First-principles data

| Compound | Symmetry | Method | Result |
|---|---|---|---|
| intermetallic NbCo<sub>4</sub>In | F-43m, cubic | DFT-r2SCAN | In 5p PDOS per atom integrated over occupied states 2.7; occupied In 5p band centre relative to E<sub>F</sub> -3.85 eV |
| intermetallic LaNi<sub>3</sub>Zn<sub>2</sub> | P6/mmm, hexagonal | DFT-r2SCAN | Zn 3d PDOS per atom integrated over occupied states 9.9; occupied Zn 3d band centre relative to E<sub>F</sub> -7.51 eV |
| cesium rubidium iridium bromide (CsRb<sub>2</sub>IrBr<sub>6</sub>) | Pmmn, orthorhombic | r²SCAN+rVV10 | Br 4p PDOS per atom integrated over occupied states 5.5; mean energy of the filled bromine 4p states measured from the valence band edge -2.34 eV |
| barium copper rhodium fluoride (Ba<sub>2</sub>Cu<sub>3</sub>RhF<sub>12</sub>) | R-3m, rhombohedral | r²SCAN+U | Ba 5p PDOS per atom integrated over occupied states 6.0; occupied Ba 5p band centre relative to E<sub>F</sub> -12.30 eV; Cu 3d PDOS per atom integrated over occupied states 9.4; occupied Cu 3d band centre relative to E<sub>F</sub> -4.46 eV; Rh 4d PDOS per atom integrated over occupied states 7.1; occupied Rh 4d band centre relative to E<sub>F</sub> -2.81 eV |
| copper palladium silicide (Cu<sub>2</sub>PdSi) | Cmcm, orthorhombic | DFT-r2SCAN | Cu 3d PDOS per atom integrated over occupied states 9.7; occupied Cu 3d band centre relative to E<sub>F</sub> -3.58 eV; Pd 4d PDOS per atom integrated over occupied states 9.4; occupied Pd 4d band centre relative to E<sub>F</sub> -3.84 eV; Si 3p PDOS per atom integrated over occupied states 3.2; occupied Si 3p band centre relative to E<sub>F</sub> -4.78 eV |
| Eu₂NiRhIn₄ | Amm2, no. 38 | DFT-r2SCAN | Rh 4d PDOS per atom integrated over occupied states 8.5; occupied Rh 4d band centre relative to E<sub>F</sub> -2.13 eV; In 5s PDOS per atom integrated over occupied states 1.0; occupied In 5s band centre relative to E<sub>F</sub> -5.90 eV; In 5p PDOS per atom integrated over occupied states 2.0; occupied In 5p band centre relative to E<sub>F</sub> -2.70 eV |
| CsLiPtCl6 | P312 | r²SCAN+rVV10 | Cs 5p PDOS per atom integrated over occupied states 6.0; mean energy of the filled cesium 5p states measured from the valence band edge -6.45 eV; Pt 5d PDOS per atom integrated over occupied states 8.0; mean energy of the filled platinum 5d states measured from the valence band edge -3.28 eV; Cl 3p PDOS per atom integrated over occupied states 5.5; mean energy of the filled chlorine 3p states measured from the valence band edge -1.69 eV |
| chromium iron germanide (CrFe<sub>6</sub>Ge) | Pm-3, cubic | DFT-r2SCAN | Cr 3d PDOS per atom integrated over occupied states 5.0; occupied Cr 3d band centre relative to E<sub>F</sub> -2.84 eV; Fe 3d PDOS per atom integrated over occupied states 6.7; occupied Fe 3d band centre relative to E<sub>F</sub> -2.88 eV; Ge 4s PDOS per atom integrated over occupied states 1.5; occupied Ge 4s band centre relative to E<sub>F</sub> -9.85 eV |
| cesium potassium manganese bromide (CsK<sub>2</sub>MnBr<sub>5</sub>) | I4/mcm, tetragonal | r²SCAN+U+rVV10 | Br 4p PDOS per atom integrated over occupied states 5.7; mean energy of the filled bromine 4p states measured from the valence band edge -1.51 eV |
| LaPd6Pt6 | Immm | DFT-r2SCAN | La 5d PDOS per atom integrated over occupied states 1.9; occupied La 5d band centre relative to E<sub>F</sub> -3.13 eV; La 4f PDOS per atom integrated over occupied states 0.2; occupied La 4f band centre relative to E<sub>F</sub> -2.09 eV; Pd 4d PDOS per atom integrated over occupied states 9.3; occupied Pd 4d band centre relative to E<sub>F</sub> -2.42 eV |
| CaAlSiO<sub>4</sub>(OH) | P2<sub>1</sub>2<sub>1</sub>2<sub>1</sub>, orthorhombic | DFT-r2SCAN | Al 3p PDOS per atom integrated over occupied states 0.7; mean energy of the filled aluminum 3p states measured from the valence band edge -4.36 eV; H 1s PDOS per atom integrated over occupied states 0.4; mean energy of the filled hydrogen 1s states measured from the valence band edge -6.64 eV; Si 3p PDOS per atom integrated over occupied states 0.9; mean energy of the filled silicon 3p states measured from the valence band edge -3.96 eV |
| Nb<sub>3</sub>TeAt<sub>7</sub> | P3m1, trigonal | r²SCAN+rVV10 | Nb 4d PDOS per atom integrated over occupied states 4.2; mean energy of the filled niobium 4d states measured from the valence band edge -1.94 eV; Te 5s PDOS per atom integrated over occupied states 1.8; mean energy of the filled tellurium 5s states measured from the valence band edge -11.02 eV; Te 5p PDOS per atom integrated over occupied states 4.1; mean energy of the filled tellurium 5p states measured from the valence band edge -2.63 eV |